- elementary step CCHCH2O* + * → CH2CHC* + O* on Pt(111): RPBE//rev-vdW-DF2 activation barrier from the adsorbed reactant 1.17 eV
- wurtzite Al0.67Sc0.33N with Ti on 8.33% of the cation sites and C on 8.33% of the anion sites, stress-free, one quasi-random Al28Sc16Ti4C4N44 cell, uniform polarization reversal through the layered hexagonal structure: r²SCAN+rVV10 volume per cation site (at the transition state) 22.44 Å³, c/a ratio (at the transition state) 1.286, computed band gap (at the transition state) 1.2 eV